Calculated properties

When BaCaH<sub>4</sub> [P2<sub>1</sub>/c] is calculated with a fit to the RPA's screening (on r2SCAN's bands), the inverse range of the screening is 1.22 Å⁻¹.
When Al<sub>3</sub>As<sub>4</sub>CdLi [P-43m] is calculated with a fit to the RPA's screening (on r2SCAN's bands), the inverse range of the screening is 1.17 Å⁻¹.
We ran a fit to the RPA's screening (on r2SCAN's bands) on AsLiSr [P6<sub>3</sub>/mmc] and found that its inverse range of the screening is 1.17 Å⁻¹.
When CdGe<sub>2</sub>Hg<sub>2</sub>MgP<sub>8</sub>Si<sub>2</sub> [P-4] is calculated with a fit to the RPA's screening (on r2SCAN's bands), the inverse range of the screening is 1.23 Å⁻¹.
We ran a fit to the RPA's screening (on r2SCAN's bands) on Al<sub>5</sub>As<sub>12</sub>Ga<sub>4</sub>In<sub>3</sub> [I-4] and found that its inverse range of the screening is 1.17 Å⁻¹.
We ran a fit to the RPA's screening (on r2SCAN's bands) on Al<sub>4</sub>S<sub>3</sub>Se [P6<sub>3</sub>/mmc] and found that its inverse range of the screening is 1.19 Å⁻¹.
When X2-scandium oxyorthosilicate is calculated with a fit to the RPA's screening (on r2SCAN's bands), the inverse range of the screening is 1.42 Å⁻¹.
We ran a fit to the RPA's screening (on r2SCAN's bands) on LiSr2Mg2GaN4 [C2/m] and found that its inverse range of the screening is 1.32 Å⁻¹.
We ran a fit to the RPA's screening (on r2SCAN's bands) on Be<sub>15</sub>In<sub>2</sub>Mg<sub>7</sub>Te<sub>24</sub> [P1] and found that its inverse range of the screening is 1.16 Å⁻¹.
When orthorhombic ZnSiN2 [Pna21] is calculated with a fit to the RPA's screening (on r2SCAN's bands), the inverse range of the screening is 1.45 Å⁻¹.
When lithium aluminum telluride (LiAlTe<sub>2</sub>) [I-42d] is calculated with a fit to the RPA's screening (on r2SCAN's bands), the inverse range of the screening is 1.11 Å⁻¹.
When BiI<sub>6</sub>Tl<sub>3</sub> [P2<sub>1</sub>/c] is calculated with a fit to the RPA's screening (on r2SCAN's bands), the inverse range of the screening is 1.13 Å⁻¹.
When As<sub>6</sub>CaO<sub>24</sub>Th<sub>4</sub> [C2] is calculated with a fit to the RPA's screening (on r2SCAN's bands), the inverse range of the screening is 1.41 Å⁻¹.
When magnesium oxide (MgO) [P6<sub>3</sub>/mmc] is calculated with a fit to the RPA's screening (on r2SCAN's bands), the inverse range of the screening is 1.44 Å⁻¹.
We ran a fit to the RPA's screening (on r2SCAN's bands) on β-sodium aluminate and found that its inverse range of the screening is 1.33 Å⁻¹.
When O<sub>6</sub>TeZr<sub>2</sub> [P2<sub>1</sub>/c] is calculated with a fit to the RPA's screening (on r2SCAN's bands), the inverse range of the screening is 1.41 Å⁻¹.
When Ag<sub>8</sub>Ba<sub>3</sub>S<sub>16</sub>Si<sub>4</sub>Sr [P222] is calculated with a fit to the RPA's screening (on r2SCAN's bands), the inverse range of the screening is 1.28 Å⁻¹.
We ran a fit to the RPA's screening (on r2SCAN's bands) on T2-MgAl2C2 [P-3m1] and found that its inverse range of the screening is 1.33 Å⁻¹.
When BiO<sub>3</sub>Y [R-3] is calculated with a fit to the RPA's screening (on r2SCAN's bands), the inverse range of the screening is 1.30 Å⁻¹.
We ran a fit to the RPA's screening (on r2SCAN's bands) on AlCuSTe [Pmc2<sub>1</sub>] and found that its inverse range of the screening is 1.23 Å⁻¹.
When BaNbO<sub>6</sub>RbZr [F-43m] is calculated with a fit to the RPA's screening (on r2SCAN's bands), the inverse range of the screening is 1.41 Å⁻¹.
When Mg<sub>18</sub>O<sub>23</sub>Ti<sub>6</sub> [Pmmm] is calculated with a fit to the RPA's screening (on r2SCAN's bands), the inverse range of the screening is 1.40 Å⁻¹.
We ran a fit to the RPA's screening (on r2SCAN's bands) on Sc4Se3SCl4 [Pm] and found that its inverse range of the screening is 1.25 Å⁻¹.
We ran a fit to the RPA's screening (on r2SCAN's bands) on S<sub>5</sub>TeW<sub>3</sub> [P321] and found that its inverse range of the screening is 1.35 Å⁻¹.